Cs2SnBr4I2(100) surface in #139, 7.9 Å thick film by HISS => electron affinity (EA) 4.70 eV